Formula  System  Functional  Remark  Result
InGaZnO$_{4}$ in a low-density amorphous state at 5.24 g/cm³  In atom (bonded to 5 O at 2.06 to 2.25 Å), melt-quench model no. 7, without defects  r²SCAN  such values missed their lab check, which had only other elements; a learned potential made the glass  ¹¹⁵In C_Q 184 MHz; asymmetry parameter η of the electric field gradient tensor 0.77
amorphous In-Ga-Zn oxide (In:Ga:Zn = 3:1:2)  In atom (bonded to 5 O at 2.08 to 2.19 Å), defect-free, quenched sample 6  LAK on r2SCAN geometries  such values missed their lab check, which had only other elements; a learned potential made the glass  ¹¹⁵In C_Q 124 MHz
amorphous In-Ga oxide (In:Ga = 3:1)  In atom (bonded to 5 O; to 6 O without the defect; 2.77 Å from the defect) at interstitial H (charge +1; as a hydroxyl; nearest metals In at 2.7 Å, In at 2.8 Å, In at 2.8 Å, In at 3.0 Å and In at 3.0 Å)  LAK on r2SCAN geometries  such values missed their lab check, which had only other elements; a learned potential made the glass; includes a lasting rearrangement of the glass  ¹¹⁵In C_Q 146 MHz
amorphous In-Ga-Zn oxide (In:Ga:Zn = 4:2:3)  In atom (bonded to 6 O at 2.10 to 2.29 Å), defect-free, quenched sample 1  r²SCAN  such values missed their lab check, which had only other elements; a learned potential made the glass  ¹¹⁵In C_Q -106 MHz; asymmetry parameter η of the electric field gradient tensor 0.27
amorphous In-Ga-Zn oxide (In:Ga:Zn = 2:1:1)  In atom (bonded to 5 O at 2.04 to 2.42 Å), defect-free, quenched sample 6  HSE06 on r2SCAN geometries  such values missed their lab check, which had only other elements; a learned potential made the glass  ¹¹⁵In C_Q 254 MHz
In$_{2}$O$_{3}$ in the amorphous phase  In atom (bonded to 5 O; 3.51 Å from the defect) at interstitial H (charge -1; as H on metal; nearest metals In at 1.8 Å, In at 2.2 Å, In at 2.8 Å, In at 3.4 Å and In at 3.5 Å)  LAK on r2SCAN geometries  such values missed their lab check, which had only other elements; a learned potential made the glass; usually not the lowest form at this charge; the sign means little, as η is near 1  ¹¹⁵In C_Q 305 MHz
amorphous In-Ga-Zn oxide (In:Ga:Zn = 4:1:1)  In atom (neighbours O at 2.06, 2.09, 2.11, 2.13 and 2.21 Å; nearest metal Ga at 3.13 Å; 2.48 Å from the defect) at an O vacancy (charge +2; the missing O was bonded to 3 In and 1 Ga; nearest metals Ga at 2.1 Å, In at 2.5 Å, In at 2.5 Å, In at 2.6 Å and Zn at 2.8 Å)  HSE06 on r2SCAN geometries  such values missed their lab check, which had only other elements; a learned potential made the glass  ¹¹⁵In C_Q 151 MHz; asymmetry parameter η of the electric field gradient tensor 0.43
amorphous In-Zn oxide (In:Zn = 1:2)  In atom (bonded to 6 O at 2.06 to 2.60 Å), defect-free, quenched sample 1  HSE06 on r2SCAN geometries  such values missed their lab check, which had only other elements; a learned potential made the glass  ¹¹⁵In C_Q -320 MHz